Simulation summary

Task: estimate the r2SCAN + T-matrix result for a Sb substitutional on B in c-BAs (charge state +2) (remark: not checked against measurements).
Answer: lowest resonant phonon-scattering frequency (sharp or broad, from the scattering phase shifts) 3.1 THz

Q: What does HSE give for a pair made of an O vacancy and a F substitutional on O in α-Al$_{2}$O$_{3}$ (R-3c) (spin magnetic moments of 0 and 1 μB in charge states +3 and +2, respectively, metastable in charge state +3) (remark: the pair isn't bound at some charges)?
A: The mass-weighted displacement ΔQ between the charge states (+3/+2) is 1.89 amu^½ Å and the largest displacement of an atom between the charge states (+3/+2) is 0.20 Å.

Task: estimate the r2SCAN on HSE06 geometries result for a pair made of a Te substitutional on P and a Si substitutional on Ga in zinc-blende GaP (charge +1, spin 1/2, about C3v symmetry, nucleus: P with 1 Si at 2.24 Å and 3 Ga at 2.37 to 2.39 Å, 2.24 Å from the atom with the most spin, mean of 3 alike) (remark: this charge is never the stable one; the isotropic part lacks core polarization).
Answer: isotropic ³¹P hyperfine coupling a 207 MHz and axial ³¹P hyperfine coupling b (A∥ = a + 2b) 5.01 MHz

Task: estimate the ωB97X-D3(BJ) result for the gas-phase abstraction SiH(N(CH3)2)3 + O → SiH(N(CH2)(CH3))(N(CH3)2)2 + OH.
Answer: reaction entropy at 298 K and 1 bar 35.5 J/(mol K) and zero-point contribution to the reaction enthalpy -13.4 kJ/mol

Q: What does GGA-PBEsol give for the band of the C-H stretch of CH3 bonded to two Si (the 2nd highest in wavenumber of 3 such; one mode per cell) at the reacting site after the step SiMe3(NMe2) → SiMe3* + NMe2* on bare beta-Si$_{3}$N$_{4}$ (0001) (lateral cell size 1.5 nm²) (remark: not checked against measurements; the product may have lower forms)?
A: The infrared intensity (per cell, field normal to the surface) is 11 km/mol.

Task: estimate the RPBE//r2SCAN+rVV10 result for the reaction O-H* + Ta(NMe2)5 → O-Ta(NMe2)4* + HNMe2 (first ligand exchange) on OH-functionalized Si(100)-(2×1) with one OH/H pair on each dimer, identically oriented throughout the row (periodic cell with a 1.18 nm² cross section) (remark: not checked against measurements).
Answer: adsorption energy before reaction (negative if bound) 1.36 eV, reaction energy (from the separated reactants to the separated products) -0.25 eV, reaction energy (from the separated reactants to the separated products, at the best site found) -0.51 eV, reaction energy (from the separated reactants to the adsorbed products, before desorption) 0.22 eV and desorption energy of the gaseous product -0.47 eV

Task: estimate the GGA-PBEsol result for KNbO$_{3}$ perovskite ((110)-oriented film under +2% biaxial strain, space group P1, pseudocubic setting with a ≤ b) (remark: the same calculation in r2SCAN+rVV10 missed its lab check; functionals give different space groups; the cell is polar, so this may be a frozen ferroelectric's response; one mode may be slightly unstable; r2SCAN+rVV10 missed a lab check of how strain shifts anatase's soft mode).
Answer: soft-mode frequency along a 209 cm-1, soft-mode frequency along b 229 cm-1, soft-mode frequency along c 290 cm-1, soft-mode share of the ionic permittivity along a 0.86, soft-mode share of the ionic permittivity along b 0.72 and soft-mode share of the ionic permittivity along c 0.56

Q: What does r2SCAN ΔSCF on r2SCAN+rVV10 geometries give for a C atom (in CH3; bonded to 3 H, and to 3 Co of the surface) of reacted AlHMe2 (split into CH3Al (on Co), H (on Co) and CH3 (on Co)) on bare Co(0001) (coverage 1.19 per nm²) (remark: not checked against measurements; other products may be lower)?
A: The core-level C 1s binding-energy shift (relative to C bonded to 3 H and Al in gaseous AlHMe2, after adding the adsorbate-free surface's work function) is -0.85 eV, the initial-state part of the C 1s shift (relative to C bonded to 3 H and Al in gaseous AlHMe2, after adding the adsorbate-free surface's work function) is 2.41 eV and the final-state (screening) part of the C 1s shift (relative to C bonded to 3 H and Al in gaseous AlHMe2, after adding the adsorbate-free surface's work function) is -3.26 eV.

Task: estimate the RPBE ΔSCF on r2SCAN+rVV10 geometries result for a surface Rh atom (bonded to H and 9 Rh, and to N of the adsorbate; 0.2 Å above the adsorbate-free surface's top heavy atom) beside the adsorbed product of the step NH3 → NH2* + H* (NH3 dissociates at a bond to H) on clean Rh(111) surface (surface coverage 1.01 nm⁻²) (remark: the product may have lower forms).
Answer: core-level Rh 3d5/2 binding energy (from the Fermi level, calibrated to one measured line) 307.19 eV and core-level Rh 3d5/2 binding-energy shift (relative to the substrate's own line) -0.03 eV

Q: What does HSE06-D3(BJ)//r2SCAN+rVV10 give for the reaction O-H* + SiMe3(NHSiMe3) + H2O → O-SiMe3* + SiMe3(NH2) + H2O (first ligand exchange) on α-cristobalite SiO2(101) with 4.9 single silanols per nm² (1.63 nm² cell) (remark: r2SCAN+rVV10 missed its lab check on barriers; a lower path may exist)?
A: The activation barrier (from the adsorbed state) is 1.03 eV, the transition-state energy (relative to the separated reactants) is -0.60 eV, the reverse barrier (from the adsorbed products) is 1.79 eV and the overall barrier (largest rise from any state to a later one, desorption included) is 1.59 eV.

Q: What does LAK on r2SCAN geometries give for a Ga atom (bonded to 5 O; 3.33 Å from the defect) at interstitial H (charge -1; as H on metal; nearest metals Ga at 1.9 Å, Ga at 2.0 Å, In at 2.0 Å, Zn at 2.6 Å and In at 3.3 Å) in amorphous multicomponent oxide with In, Ga and Zn cations in a mole ratio of 2:3:1 (remark: such values missed their lab check; a learned potential made the glass; usually not the lowest form at this charge)?
A: The quadrupole coupling C_Q of ⁷¹Ga is 14.2 MHz.

Q: What does ωB97M-V//r2SCAN+rVV10 give for the reaction O-In(NMe2)2* + H2O → O-In(NMe2)(OH)* + HNMe2 (co-reactant's ligand exchange; following O-H* + In(NMe2)3 → O-In(NMe2)2* + HNMe2; the grafted In is bonded to one O and two OH of the surface) on hydroxylated β-Ga$_{2}$O$_{3}$(010) surface (5.8 terminal OH nm⁻², 5.8 bridging OH nm⁻²) (1.37 nm² slab cell) (remark: r2SCAN+rVV10 missed its lab check on barriers; a barrierless path may exist; a higher saddle may lie on the way; the saddle covers only a later part of the step; the saddle covers only part of the step)?
A: The reverse barrier (from the adsorbed products) is 0.00 eV.

Task: estimate the r2SCAN-D4//ωB97X-D3(BJ) result for the gas-phase oxidative addition Cu(hfac) + H2O → CuH(hfac)(OH) (hfac: hexafluoroacetylacetonate) (remark: the same calculation in ωB97M-V missed its lab check on activation energies).
Answer: activation enthalpy at 298 K (from separated reactants, singlet path) 39.6 kJ/mol

Task: estimate the rev-vdW-DF2 with HSE06 band edges result for Sr on Ga's site in GaAl3P4 (P-43m) (an ordered alloy, with the pure elements as reservoirs) (remark: not converged with the cell's size; not checked against measurements).
Answer: formation energy with Fermi level in mid gap 1.31 eV and most stable charge with Fermi level in mid gap -1 e

Task: estimate the HSE result for a Pd substitutional on Hf in m-HfO$_{2}$ (charge +1, spin 1/2, about C1 symmetry, nucleus: O with 1 Pd at 2.01 Å and 2 Hf at 2.32 to 2.33 Å, with the most spin).
Answer: net p spin on the atom (in its PAW sphere) 0.697 electrons

Q: What does RPBE//r2SCAN+rVV10 give for the removal of one surface atom as CCl4(g) on initially clean diamond(100)-(2×1) with symmetric dimers after adsorption of 15.8 Cl atoms per nm² (lateral cell area of 1.01 nm²) (remark: not checked against measurements; a rebuilt layer, which a real surface needn't reach; an upper bound; r2SCAN+rVV10's magnetism here may be an artefact)?
A: The removal energy (at the easiest site found, with any ligands taken from the surface) is 2.35 eV.

Q: What does r2SCAN ΔSCF on r2SCAN+rVV10 geometries give for an F atom (in CF; bonded to C) of reacted CF2 (split into CHFO (with OH from the slab, with no bond to the surface) and F (on Mg)) on hydroxylated MgO(111) (13.1 bridging OH/nm²) (surface coverage 1.09 nm⁻²) (remark: not checked against measurements; other products may be lower; less sure, as electrons probably drifted into a level that the hole pulls down)?
A: The core-level F 1s binding-energy shift (relative to F bonded to C in gaseous CF2) is -4.51 eV and the final-state (screening) part of the F 1s shift (relative to F bonded to C in gaseous CF2) is -1.44 eV.

Task: estimate the HISS result for O_i near the SiO$_{2}$/Si$_{0.75}$Ge$_{0.25}$(110) interface, Si$_{0.75}$Ge$_{0.25}$ coherently strained to Si (1.8 Å into the Si0.75Ge0.25 from interface 1, bonded to 2 Si at charge 0, bonded to 2 Si at charge -2, Fermi level at the VBM of Si0.75Ge0.25, against O2 molecules) (remark: one site in one model; not checked against measurements).
Answer: formation energy (charge 0) -3.31 eV, formation energy (charge -1) -0.43 eV and formation energy (charge -2) 1.27 eV

Task: estimate the ωB97M-V/SMD//B3LYP-D4 with no outer waters result for the aqueous conversion of [CrO3(C2H4O2)] (tetrahedral, singlet, ligand bound by 1 carboxyl O, protonated at carboxyl O) to [CrO2(C2H3O2)(OH)] (tetrahedral, singlet, ligand bound by 1 carboxyl O) (balanced by liquid water; ligand, in any protonation state: acetate) (remark: not checked against measurements).
Answer: standard Gibbs energy change at 25 °C 5.8 kJ/mol

Task: estimate the HSE result for vanadium (V, which isn't a vacancy) on Ge's site in rutile GeO2 (P42/mnm) (with the pure elements as reservoirs) (remark: a hybrid suits this metal reservoir poorly; not checked against measurements).
Answer: formation energy with Fermi level in mid gap -2.73 eV, most stable charge with Fermi level in mid gap 0.00 e, formation energy with Fermi level at valence band top (charge +1) -3.47 eV, formation energy with Fermi level at valence band top (charge 0) -2.73 eV and formation energy with Fermi level at valence band top (charge -1) -0.04 eV

Task: estimate the HSE06 ΔSCF result for a Zn atom (bonded to 3 O at 1.94 to 2.01 Å and 1 N at 2.01 Å; bonded to the added N; 2.3 Å into the amorphous InGaZnO4 from the interface) at N on O's site with added H (charge +6; 0.2 Å into the amorphous InGaZnO4 from the interface) in a stack of amorphous SiO2 on amorphous InGaZnO4 (model 2) (remark: atoms' shifts narrowly missed their lab check; one small model of the interface; includes a wider rearrangement of the stack; an unsure alignment).
Answer: core-level Zn 2p binding-energy shift (relative to the same atom without the defect) 1.41 eV

Task: estimate the harmonic transition-state theory on rev-vdW-DF2 result for conversion of the ring species cyclo[CH$_{2}$CH$_{2}$CH$_{2}$CH$_{2}$CHCH]* to cyclo[CH$_{2}$CH$_{2}$CH$_{2}$CHCHCH]* with release of H* onto Si/Ti-terminated Ti$_{5}$Si$_{3}$(0001) (remark: this method missed its lab check on barriers; the program warned about an electronic state).
Answer: log10 of the forward rate constant in s⁻¹ (200 °C) 8.4, log10 of the forward rate constant in s⁻¹ (300 °C) 9.3, log10 of the forward rate constant in s⁻¹ (400 °C) 9.9, log10 of the backward rate constant in s⁻¹ (300 °C, per site at unit coverages) -0.1 and log10 of the reaction probability per collision from the gas (300 °C) 0.0

Q: What does HSE give for a pair made of a C substitutional on N and a B substitutional on Al in wurtzite AlN (charge 0, spin 1/2, about C1 symmetry, nucleus: Al with 3 N at 1.87 to 1.90 Å and 1 C at 2.00 Å, 2.0 Å from the atom with the most spin)?
A: The quadrupole coupling eQVzz/h of ²⁷Al is 4.12 MHz, the field-gradient asymmetry η is 0.65, the net spin on the atom (in its Voronoi cell) is 0.011 electrons, the net s spin on the atom (in its PAW sphere) is -0.002 electrons and the net d spin on the atom (in its PAW sphere) is 0.005 electrons.

Task: estimate the r2SCAN+rVV10 result for the band of the bend of OH bonded to Ga and In (one mode per cell) at the reacting site before the step O-H* + SiH3(NiPr2) → O-SiH3* + HNiPr2 on amorphous InGaZnO$_{4}$ surface with 6.9 OH groups per nm² (lateral cell size 1.2 nm²) (remark: such values missed their lab check in r2SCAN+rVV10; one small patch, and a learned potential made the glass).
Answer: harmonic wavenumber 947 cm-1 and harmonic wavenumber with D in place of H 714 cm-1

Task: estimate the r2SCAN+rVV10 result for an isolated AlN(0001) slab of 7 cation planes built from the P6_3mc wurtzite phase (2×2 supercell, 3 × (OH⁻ on the +P face, H⁺ on the −P face), 1 La_Al per 33 Å² cell in the middle layers) (remark: not checked against measurements).
Answer: solution energy (taking up rock-salt LaN and giving off wurtzite AlN) 3.809 eV per La

Q: What does LAK on r2SCAN geometries give for a Ga atom (bonded to 4 O; 2.58 Å from the defect) at interstitial H (charge +1; as a hydroxyl; nearest metals Zn at 2.4 Å, Zn at 2.5 Å, In at 2.6 Å, Ga at 2.6 Å and Ga at 2.8 Å) in amorphous multicomponent oxide with In, Ga and Zn cations in a mole ratio of 4:1:1 (remark: such values missed their lab check; a learned potential made the glass; the sign means little, as η is near 1)?
A: The quadrupole coupling C_Q of ⁷¹Ga is 18.1 MHz.

Q: What does ωB97M-V/SMD//B3LYP-D4 give for the first TS in the Hf-O bond-breaking reaction of H$_{2}$PO$_{4}$⁻(aq) with the HfO$_{2}$ model cluster Hf(OH)$_{3}$-OHf(OH)$_{3}$ (3 further explicit waters, etchant at 1 mol/L, a path on which the metal first binds the new group; at this point: Hf-O forms)?
A: The Hf-O Wiberg bond order (bond to the leaving group) is 0.54 and the Hf-O Wiberg bond order (forming bond) is 0.06.

Task: estimate the ωB97M(2) with measured sublimation enthalpies result for the reaction Ir(EtCp)(cod)(g) + 26/5 N2H4(g) → Ir(s) + 52/5 HCN(g) + 13/2 H2(g) + 23/5 CH4(g) (cod: 1,5-cyclooctadiene) (remark: the same calculation in ωB97M-V missed its lab check).
Answer: reaction enthalpy at 298 K 4.98 eV

Task: estimate the HSE result for Sc on Ga's site next to interstitial F in wurtzite GaN (P63mc) (net spin 0 μB at charge +1 and 1 μB at charge 0) (remark: the same atoms are lower as another defect; one charge is never the lowest (negative U)).
Answer: mass-weighted displacement ΔQ between the charge states (+1/0) 6.03 amu^½ Å and largest displacement of an atom between the charge states (+1/0) 1.20 Å

Q: What does PW6B95-D3(BJ)//ωB97X-D3(BJ) give for the pre-reactive complex for gas-phase ligand exchange between Ta(CH$_{3}$)$_{2}$I$_{3}$ and Al(CH$_{3}$)$_{3}$ to form Ta(CH$_{3}$)$_{3}$I$_{2}$ and Al(CH$_{3}$)$_{2}$I (in the singlet electronic state) (remark: not checked against measurements)?
A: The enthalpy at 298 K relative to the separated reactants is -33.6 kJ/mol.

Task: estimate the optB86b-vdW on r2SCAN geometries result for vacancy-mediated migration of Pt in TiB$_{2}$ (P6/mmm) (Ti-substitutional, in a pair with V_Ti, rich limits at Δμ$_{i}$ = 0 or zero vacancy formation energy, whichever is reached first, without other compounds) (remark: the same calculation in r2SCAN missed its lab check; may not be converged with the cell's size; diffusion in real samples may be far faster).
Answer: activation energy of diffusion with equilibrium vacancies (Ti-rich) 9.86 eV and activation energy of diffusion with equilibrium vacancies (B-rich) 6.57 eV

Task: estimate the r2SCAN+rVV10 result for the ligand transfer F* + SiFCl3 → Cl* + SiF2Cl2, which hands Cl to a top La atom (originally bonded to 9 F) on LaF3(0001) (1.33 nm² cell) (remark: other bonds change too).
Answer: zero-point correction to the activation barrier (from the adsorbed state) -0.01 eV, zero-point correction to the transition-state energy (relative to the separated reactants) 0.03 eV, zero-point correction to the adsorption energy before reaction 0.03 eV and zero-point correction to the reaction energy (from the separated reactants to the separated products) 0.02 eV